Computed values

compound & case & method & remark & result \\
\hline
S diffusion along the coincidence interface of Cu(111) with Si-terminated 3C-SiC(111) & 13:9 heterointerface supercell, azimuthal angle 13.9°, misfit strain of -1.4% and -1.4% accommodated in SiC & PBEsol & the same calculation in r2SCAN missed its lab check; an idealized interface; may depend on the cell's width & activation energy difference relative to bulk diffusion, along the easiest direction 0.68 eV; difference between grain-boundary and bulk activation energies plus segregation energy (lowest-barrier direction) -0.47 eV \\
Mo diffusion along the coincidence interface of Ru(0001) with O-terminated α-quartz SiO2(0001) & 13:4 heterointerface supercell, azimuthal angle 13.9°, misfit strain of -0.9% and -0.9% accommodated in SiO$_{2}$ & r²SCAN & this method missed its lab check; an idealized interface; metastable, as the host can rebuild around the defect; a lower path may exist & activation energy difference relative to bulk diffusion, along the easiest direction -1.89 eV; difference between grain-boundary and bulk activation energies plus segregation energy (lowest-barrier direction) -3.08 eV \\
GB diffusion of O in bcc Mo (along the Σ5(310)[001] STGB) & - & PBEsol & the same calculation in r2SCAN missed its lab check; the path in the bulk is nearly flat, and its top is unsure & activation energy difference relative to bulk diffusion, along the easiest direction 0.80 eV \\
Mn diffusion along the coherent interface of Cu(111) with two sheets of h-BN & matched at 1:1 surface cells, rotated by 0°, BN strained by 0.7% and 0.7% & RPBE+D4 & the same calculation in r2SCAN missed its lab check; an idealized interface; the saddle lies below the minimum in this method, so it's no true barrier & activation energy difference relative to bulk diffusion, along the easiest direction -1.05 eV; difference between grain-boundary and bulk activation energies plus segregation energy (lowest-barrier direction) -1.19 eV \\
aluminum diffusion along the CSL heterointerface of Mo(110) and Ti-terminated TiN(111) & 14:13 heterointerface supercell, azimuthal angle 0.8°, misfit strain of 0.2% and -2.7% accommodated in TiN & r²SCAN & this method missed its lab check; an idealized interface; may depend on the cell's width & activation energy difference relative to bulk diffusion, along the easiest direction -0.27 eV; difference between grain-boundary and bulk activation energies plus segregation energy (lowest-barrier direction) -0.40 eV \\
Al diffusion along the Σ11 (332)[1$\bar{1}$0] symmetric tilt grain boundary in fcc Cu & - & PBEsol & the same calculation in r2SCAN missed its lab check; may depend on the cell's width & activation energy difference relative to bulk diffusion, along the easiest direction -0.71 eV; difference between grain-boundary and bulk activation energies plus segregation energy (lowest-barrier direction) -0.88 eV \\
Ru diffusion along the Σ11 (113)[1$\bar{1}$0] symmetric tilt grain boundary in fcc Ir & - & r²SCAN & this method missed its lab check; not relaxed in its magnetic state & activation energy difference relative to bulk diffusion, along the easiest direction -1.70 eV; difference between grain-boundary and bulk activation energies plus segregation energy (lowest-barrier direction) -1.70 eV \\
Cl diffusion along the Σ5 (001) twist grain boundary in fcc Rh & - & PBEsol & the same calculation in r2SCAN missed its lab check; may depend on the cell's width & activation energy difference relative to bulk diffusion, along the easiest direction -1.25 eV; difference between grain-boundary and bulk activation energies plus segregation energy (lowest-barrier direction) -2.72 eV \\